Task: estimate the HSE06 result for FeMnLiF6 (P321).
Answer: calculated Eg^dir 3.16 eV

Q: What does r2SCAN give for Zn2Co2Ge (P4/mbm)?
A: The atomic volume is 13 Å³/atom.